{"compound": "Te", "space_group": "No. 186", "method": "r2SCAN+rVV10 shifted to the HSE06 gap", "refractive index at long wavelengths": 6.53, "electronic permittivity": 42.7, "refractive index at 589 nm": 4.24, "birefringence at long wavelengths": 0.112, "birefringence at 589 nm": 0.962, "onset of direct absorption at 1 per μm [eV]": 0.61, "experiment": "Te (P3121): size of the birefringence = 1.45 (single crystal); Te (phase not stated): electronic permittivity = 23 (single crystal, in the basal plane, wavelength 7-20 um); Te (trigonal, P3121): refractive index = 4.8 (polycrystal, extrapolated to infinite wavelength)"}
{"compound": "BeLi2I4", "space_group": "No. 121", "method": "r2SCAN shifted to the HSE06 gap with spin–orbit coupling", "refractive index at long wavelengths": 1.87, "electronic permittivity": 3.51, "refractive index at 589 nm": 1.92, "birefringence at long wavelengths": 0.016, "birefringence at 589 nm": 0.017, "Abbe number": 27}
{"compound": "Ni(HSeO3)2·4H2O", "space_group": "No. 15", "method": "r2SCAN+U+rVV10 shifted to the HSE06 gap", "refractive index at long wavelengths": 1.64, "electronic permittivity": 2.68, "refractive index at 589 nm": 1.66, "birefringence at long wavelengths": 0.082, "birefringence at 589 nm": 0.089, "Abbe number": 46}
{"compound": "PaKS3", "space_group": "No. 148", "method": "r2SCAN+rVV10 shifted to the HSE06 gap", "refractive index at long wavelengths": 2.26, "electronic permittivity": 5.13, "refractive index at 589 nm": 2.44, "birefringence at long wavelengths": 0.193, "birefringence at 589 nm": 0.279, "Abbe number": 7.8}
{"compound": "Sb2P4O13", "space_group": "No. 15", "method": "r2SCAN+rVV10 shifted to the HSE06 gap", "refractive index at long wavelengths": 1.75, "electronic permittivity": 3.06, "refractive index at 589 nm": 1.77, "birefringence at long wavelengths": 0.077, "birefringence at 589 nm": 0.084, "Abbe number": 42}
{"compound": "TcNa3N3", "space_group": "No. 14", "method": "r2SCAN shifted to the HSE06 gap", "refractive index at long wavelengths": 2.24, "electronic permittivity": 5.02, "refractive index at 589 nm": 2.40, "birefringence at long wavelengths": 0.437, "birefringence at 589 nm": 0.581, "onset of direct absorption at 1 per μm [eV]": 2.61}
{"compound": "Bi2Mo2O13Te2", "space_group": "No. 2", "method": "r2SCAN shifted to the HSE06 gap", "refractive index at long wavelengths": 2.30, "electronic permittivity": 5.30, "refractive index at 589 nm": 2.40, "birefringence at long wavelengths": 0.074, "birefringence at 589 nm": 0.085, "Abbe number": 18}
{"compound": "UCaNa2O4", "space_group": "No. 10", "method": "r2SCAN+U shifted to the HSE06 gap", "refractive index at long wavelengths": 1.89, "electronic permittivity": 3.57, "refractive index at 589 nm": 1.96, "birefringence at long wavelengths": 0.184, "birefringence at 589 nm": 0.281, "onset of direct absorption at 1 per μm [eV]": 2.70}
{"compound": "chalcopyrite MgSiN2", "space_group": "I-42d", "method": "r2SCAN shifted to the HSE06 gap", "refractive index at long wavelengths": 1.99, "electronic permittivity": 3.98, "refractive index at 589 nm": 2.03, "birefringence at long wavelengths": 0.050, "birefringence at 589 nm": 0.057, "Abbe number": 41}
{"compound": "C26H32N2O8", "space_group": "P-1", "method": "r2SCAN+rVV10 shifted to the HSE06 gap", "refractive index at long wavelengths": 1.68, "electronic permittivity": 2.81, "refractive index at 589 nm": 1.70, "birefringence at long wavelengths": 0.151, "birefringence at 589 nm": 0.172, "Abbe number": 36}
{"compound": "C9H12O5", "space_group": "No. 2", "method": "r2SCAN+rVV10 shifted to the HSE06 gap", "refractive index at long wavelengths": 1.61, "electronic permittivity": 2.59, "refractive index at 589 nm": 1.62, "birefringence at long wavelengths": 0.101, "birefringence at 589 nm": 0.106, "Abbe number": 67}
{"compound": "Y13La3O24", "space_group": "No. 1", "method": "r2SCAN shifted to the HSE06 gap", "refractive index at long wavelengths": 1.90, "electronic permittivity": 3.62, "refractive index at 589 nm": 1.93, "birefringence at long wavelengths": 0.001, "birefringence at 589 nm": 0.001, "Abbe number": 42}
{"compound": "C10H26IKN2O6", "space_group": "P-1", "method": "r2SCAN+rVV10 shifted to the HSE06 gap", "refractive index at long wavelengths": 1.62, "electronic permittivity": 2.62, "refractive index at 589 nm": 1.64, "birefringence at long wavelengths": 0.085, "birefringence at 589 nm": 0.090, "Abbe number": 46}
{"compound": "UCaLiN3", "space_group": "No. 11", "method": "r2SCAN shifted to the HSE06 gap", "refractive index at long wavelengths": 2.46, "electronic permittivity": 6.07, "refractive index at 589 nm": 2.63, "birefringence at long wavelengths": 0.370, "birefringence at 589 nm": 0.470, "onset of direct absorption at 1 per μm [eV]": 2.81}
{"compound": "Rh3PbK3O8", "space_group": "No. 166", "method": "r2SCAN shifted to the HSE06 gap", "refractive index at long wavelengths": 2.37, "electronic permittivity": 5.62, "refractive index at 589 nm": 2.60, "birefringence at long wavelengths": 0.497, "birefringence at 589 nm": 0.719, "onset of direct absorption at 1 per μm [eV]": 2.82}
{"compound": "KSnS3", "space_group": "P-1", "method": "r2SCAN+rVV10 shifted to the HSE06 gap", "refractive index at long wavelengths": 2.29, "electronic permittivity": 5.24, "refractive index at 589 nm": 2.45, "birefringence at long wavelengths": 0.316, "birefringence at 589 nm": 0.441, "onset of direct absorption at 1 per μm [eV]": 2.51}